{"compound": "Zr3Bi2Sn", "space_group": "Cmcm", "method": "DFT-PBEsol", "average volume per atom [Å^3/atom]": 24.1}
{"compound": "orthorhombic Ir₃RuO₈", "space_group": "Immm, orthorhombic", "system": "+3% [100] uniaxial strain", "method": "DFT-r2SCAN", "average volume per atom [Å^3/atom]": 10.7}
{"compound": "trigonal Al₃B₃Sb₄As₂", "space_group": "P3m1, trigonal", "system": "-1.6% isotropic strain within the (0001) plane", "method": "DFT-r2SCAN", "average volume per atom [Å^3/atom]": 21.3}
{"compound": "orthorhombic Ti₅Al₃", "space_group": "Cmmm, orthorhombic", "method": "PET-OMAD-S (machine-learned potential)", "average volume per atom [Å^3/atom]": 16.0}